First-principles data

## α-cristobalite SiO2(101) with 4.9 single silanols per nm², loss peak (mostly the O-H stretch of weakly hydrogen-bonded OH bonded to Si) in the infrared difference spectrum (after less before, reacting groups only, field normal to the surface, 20 cm-1 line width) of the step O-SiMe3* + AlCl3 → O-AlCl2* + SiMe3Cl (earlier: SiMe3(NMe2) binds at O-H and loses NMe2 as HNMe2), 1.6 nm² cell
r²SCAN+rVV10 results
remark: not checked against measurements; the product may have lower forms
magnitude of the negative IR difference peak per cell, as the intensity of one line of equal height: 42 km/mol